DFT results

In$_2$AlBSb$_4$ (No. 38) by PET-MAD-S 1.6 (machine-learned potential) → formation energy 0.06 eV/atom
MnTe (I4/m) by PBEsol → calculated band gap 0.00 eV [experiment: MnTe (NiAs type, P63/mmc): band gap = 1.3 eV (bulk crystal)]
ordered Cd$_{0.75}$Hg$_{0.25}$S (No. 166) by LAK → calculated smallest direct gap 0.378 eV
HfMgRh4Zn2 (P4/mmm) by LDA → density of states within about 0.2 eV of the Fermi level 0.352 states/eV per atom
Ni2AuIn (Pm-3m) by PBEsol → density of states within about 0.4 eV of the Fermi level 0.617 states/eV per atom, energy relative to the Fm-3m order 41.47 meV/atom
NiPdIn$_2$ (No. 25), biaxial ε$_∥$ = -1%, (001) plane by r2SCAN → density of states within about 0.4 eV of the Fermi level 0.382 states/eV per atom, energy relative to the unstrained cell 2.103 meV/atom, mean in-plane stress, positive in tension -2.089 GPa
Hf4CrN4 (I4/m) by MACE-MPA-0 (machine-learned potential) → formation energy -1.44 eV/atom
C$_{18}$H$_{12}$N$_2$Se$_2$ (No. 2) by rVV10 (remark: without LO-TO splitting) → highest zone-center phonon 3203 cm-1
CoNi$_3$Au$_2$Sn$_8$ (No. 6) by PET-OMat-S (machine-learned potential) → shear modulus (Hill average) 34.81 GPa, Young's modulus (Hill average) 91.91 GPa, Poisson's ratio (Hill average) 0.320, longitudinal speed of sound in a polycrystal 3.768 km/s, transverse speed of sound in a polycrystal 1.938 km/s, elastic Debye temperature 237.2 K
Mg$_2$Sc$_2$Ta (No. 139) by r2SCAN → formation energy 0.02 eV/atom
CuPt-ordered GaP$_{0.5}$As$_{0.5}$ (No. 160), at a pressure of 2 GPa by r2SCAN (remark: doubtful: differences from other cells or methods may come from unequal k-meshes, smearings or other settings) → lowest optical phonon at the zone centre (negative if imaginary) 74.20 cm⁻¹
copper cadmium germanium selenide (No. 82), at the lattice parameters of Cu$_2$ZnGeSe$_4$ by HSE06 → calculated band gap 1.20 eV [experiment: unstrained Cu2CdGeSe4 (α, stannite type, I-42m): band gap = 1.2 eV]